ordered Sn<sub>0.5</sub>Ge<sub>0.25</sub>Si<sub>0.25</sub> (P3m1); DFT (PBE); formation energy per atom 0.1 eV per atom
Fe<sub>2</sub>PtPdNi<sub>4</sub> (Pmmm), (001) biaxial strain, ε = +2%; WC; electronic density of states near the Fermi level (within about 0.2 eV) 0.807 states/eV per atom; spin polarization near E<sub>F</sub> -61.61 %; max. atomic spin moment m<sub>s</sub> 3.028 Bohr magnetons
ordered W<sub>0.5</sub>Mo<sub>0.5</sub>O<sub>3</sub> (Amm2); RPBE; computed bandgap energy 1.3 eV
Ag<sub>2</sub>ScAlO<sub>4</sub> (P-6m2); DFT (PBE); electron effective mass 0.50 m_0
Sr<sub>2</sub>H<sub>2</sub>ClBr (P4mm), shear strain of +6.75% between the [110] and [001] directions; DFT (PBE); computed bandgap energy 3.8 eV
Sr2NCl (R-3m), +1% biaxial strain in the (0001) plane; CHGNet 0.3.0+D3(BJ) (machine-learned potential) (remark: without LO-TO splitting); highest Γ-point phonon frequency 298 cm⁻¹
GeSi3 (P3m1); hybrid DFT (HSE06); computed bandgap energy 1.0 eV
VGe<sub>2</sub>Bi (R3m); rev-vdW-DF2; electronic density of states near the Fermi level (within about 0.2 eV) 0.681 states/eV per atom; avg. Fermi velocity v<sub>F</sub> 2.765 10⁵ m/s; spin polarization near E<sub>F</sub> 4.27 %; max. atomic spin moment m<sub>s</sub> 1.244 Bohr magnetons
wurtzite ZnSe (P63mc), +1% biaxial strain in the (0001) plane; HSE06@PBE; computed E<sub>g</sub> (direct) 2.119 eV; vs experiment: unstrained ZnSe (wurtzite, P63mc): band gap 2.8 eV (300 K, direct)
CoNiAl<sub>2</sub> (P2/m); DFT (PBEsol); lattice parameter along the a axis 4.165 angstrom; lattice constant b 2.695 angstrom; c 4.658 angstrom; ρ 5.873 g/cm³; mean NN distance 2.479 angstrom; ∠(a, c) of the conventional cell 111.9 °
Ga<sub>2</sub>AlAs<sub>3</sub> (P3m1), (0001) biaxial strain, ε = +1.6%; hybrid DFT (HSE06); computed E<sub>g</sub> (direct) 1.259 eV
CdHgSeTe (P3m1), -1.5% strain applied along the [0001] axis; DFT (PBE); strain energy per atom 1.232 meV per atom; applied uniaxial stress (σ > 0 for tension) -0.781 GPa
KNiF<sub>3</sub> (P4/mmm), at a pressure of 1.5 GPa; SevenNet-0 (machine-learned potential); cell volume per atom 13 A^3/atom
Cd2HgTe3 (I-4m2); DFT (PBEsol); formation energy per atom -0.3 eV per atom
Ruddlesden-Popper Ba<sub>2</sub>SnO<sub>4</sub> (I4/mmm); GLLB-SC; computed bandgap energy 4.9 eV
BaLa<sub>2</sub>ZrO<sub>6</sub> (P2<sub>1</sub>/c); DFT (PBEsol); computed bandgap energy 2.3 eV